Calculated properties

DFT (PBE) predicts that NaMnSb (P4/nmm) (remark: not the ground state) has a net spin moment of 1.32 μ_B/atom. rev-vdW-DF2 predicts that GeBi$_{2}$Sb$_{2}$I$_{2}$ (R$\bar{3}$m, no. 166) has an average volume per atom of 33.5 Å³ per atom. PW91 predicts that PbGeSi$_{14}$ (P$\bar{4}$m2, no. 115) (remark: doubtful: it includes the strain energy of another functional's geometry) has a ΔE$_{f}$ of 0.10 eV atom⁻¹. GLLB-SC predicts that GeSiN$_{2}$O (P2$_{1}$, no. 4) (+3% biaxial strain in the (100) plane, other dimensions held) has a m$_{e}$* of 0.41 m₀.